Q: What does MS-PBEl give for the (110) surface of Ir3PtAl4 (P4/mmm) (6.2 Å film)?
A: The work function is 4.98 eV.

Q: What does PBEsol give for the (110) surface of Sr3Cu2In4 (C2/m) (12.9 Å film) (remark: doubtful: the cells may differ in a second way, such as a distortion that only some of them made, so their differences needn't come from the stated change)?
A: The work function is 3.36 eV.

Q: What does LDA give for Au3Cu2Zn3 (10-10) (P-62m, No. 189) (12.1 Å thick)?
A: The work function is 4.49 eV.

Q: What does HSE06 give for a thin (0001)-oriented layer of Rh2Co (~13 Å thick ({111} of the parent cubic lattice), outermost Rh replaced by Ag)?
A: The work function is 4.80 eV.